| Compound | Space group | Case | Theory | Result | measured |
|---|---|---|---|---|---|
| Mn3CrO6 | Ia-3 | - | r²SCAN | mass per unit volume 5.05 g cm⁻³; E_hull (compound itself excluded from the hull) -18 meV per atom; cohesive energy 5.21 eV atom⁻¹ | - |
| monoclinic AgHg4O4F | C2/c | - | r2SCAN+rVV10 | mass per unit volume 11.12 g cm⁻³; E_hull (compound itself excluded from the hull) 134 meV per atom; cohesive energy 2.31 eV atom⁻¹; electronic density of states at the Fermi level N(EF) 0.16 per eV per atom | - |
| monoclinic Hf2Te | C2/m | - | r2SCAN+rVV10 | mass per unit volume 11.28 g cm⁻³; E_hull (compound itself excluded from the hull) 4 meV per atom; cohesive energy 5.88 eV atom⁻¹; electronic density of states at the Fermi level N(EF) 0.44 per eV per atom | - |
| Ba2HfO4 | I4/mmm | - | r²SCAN | mass per unit volume 7.34 g cm⁻³; E_hull (compound itself excluded from the hull) -10 meV per atom; cohesive energy 6.54 eV atom⁻¹ | - |
| tetragonal Na2CuTaSe4 | P-42m | - | r²SCAN | mass per unit volume 3.48 g cm⁻³; E_hull (compound itself excluded from the hull) 38 meV per atom; cohesive energy 3.97 eV atom⁻¹ | - |
| orthorhombic CaVO3 | Pnma | - | r2SCAN+U+rVV10 | mass per unit volume 4.32 g cm⁻³; E_hull (compound itself excluded from the hull) -23 meV per atom | density = 4.291 g/cm³ (perovskite type, X-ray cell volume) |
| AgTaS3 | Cmcm | - | PBE | mass per unit volume 6.77 g cm⁻³; E_hull (compound itself excluded from the hull) 31 meV per atom; cohesive energy 4.65 eV atom⁻¹; electronic density of states at the Fermi level N(EF) 0.03 per eV per atom | AgTaS3 (phase not stated): density = 6.82 g/cm³ (orthorhombic, layered) |
| CuZn(OH)4 | Pm | - | r2SCAN+rVV10 | mass per unit volume 3.91 g cm⁻³; E_hull (compound itself excluded from the hull) 46 meV per atom; cohesive energy 3.74 eV atom⁻¹ | - |
| tetragonal Mo5B3 | I4/mcm | no spin | r²SCAN | mass per unit volume 9.05 g cm⁻³; cohesive energy 6.21 eV atom⁻¹; electronic density of states at the Fermi level N(EF) 0.476 per eV per atom | - |
| PbCl4 | I-43m | - | PBE | mass per unit volume 2.15 g cm⁻³; cohesive energy 2.39 eV atom⁻¹ | - |
| hexagonal BaPdTe | P6_3/mmc | - | PBE | mass per unit volume 6.90 g cm⁻³; E_hull (compound itself excluded from the hull) 6 meV per atom; cohesive energy 3.88 eV atom⁻¹; electronic density of states at the Fermi level N(EF) 0.01 per eV per atom | - |
| monoclinic Ni2SiAs | P2_1/m | - | PBE | mass per unit volume 6.80 g cm⁻³; E_hull (compound itself excluded from the hull) 74 meV per atom; cohesive energy 4.61 eV atom⁻¹; electronic density of states at the Fermi level N(EF) 0.46 per eV per atom | - |